ordered ZnSe0.5Te0.5(11-20) in No. 156, thickness t = 8.4 Å; LDA; EA: 3.9 eV
LaRu2P2(101) in No. 139, thickness t = 11.3 Å; r2SCAN+rVV10 (remark: doubtful: it includes the strain energy of another functional's geometry); surface energy σ: 1.8 J/m²
In2GaAlP4 in Cm, neutral P vacancy (site 5 of 8), 32-atom cell; GGA-PBEsol (remark: doubtful); total spin magnetic moment of the cell: 0.314 μ_B; max. atomic spin moment m_s: 0.026 μ_B
Li4PtPdGa2 in No. 160, neutral vacant gallium site (8-fold site), 32-atom simulation cell; GGA-PBE; electronic density of states near the Fermi level (within about 0.4 eV): 0.353 states/eV per atom
LaLuO3 in P21/m, (100) surface, 11.9 Å film; GGA-PBEsol (remark: doubtful: it includes the strain energy of another functional's geometry); surface energy σ: 0.8 J/m²
TiNbS4 in No. 65, substitutional nitrogen on the sulfur site (next to 2 Nb and 1 Ti), sublattice concentration 1/16; LDA (remark: doubtful: it includes the strain energy of another functional's geometry); substitution energy E_sub: 0.5 eV
rhombohedral Sb2Se3, nanosheet, 2 layers thick; PBE+D4; EA: 4.9 eV [observed: Sb2Se3 (Pnma): electron affinity = 4.15 eV]
LaGd3Pt4Bi4 in No. 215; GGA-PBE; theoretical density: 11.56 g/cc; mean nearest-neighbor separation: 2.945 Å; unit cell dimension a: 6.839 Å; mean bond length at the Gd site for 4-fold coordination: 2.945 Å; mean bond length at the La site for 4-fold coordination: 3.012 Å
PtPdGe2 in No. 31; GGA-PBE; unit cell dimension a: 3.688 Å; unit-cell edge length b: 5.813 Å; lattice parameter c: 6.234 Å; theoretical density: 11.10 g/cc; mean nearest-neighbor separation: 2.512 Å; shortest nearest-neighbor distance: 2.506 Å
hexagonal-diamond Ge, neutral hydrogen in an interstitial position, 36-atom simulation cell; GGA-PBEsol; maximum host-atom displacement: 0.450 Å
Na4O12I3Br in R3; MACE-MPA-0 (machine-learned potential); average volume per atom: 17 Å³/atom
K8Se3S in Pm-3m; GGA-PBE; average volume per atom: 38 Å³/atom